{"compound": "RbCr2F6", "space_group": "C2/c", "method": "r2SCAN+U", "remark": "the magnetic order is undecided", "largest atomic magnetic moment [μ_B]": 3.11, "μ_0M_s [T]": 0.00, "energy gain of the FM state over the most stable alternative spin configuration [meV per magnetic atom]": -3}
{"compound": "Mn3S16", "space_group": "P1", "method": "PBE", "formation energy [eV per atom]": -0.24}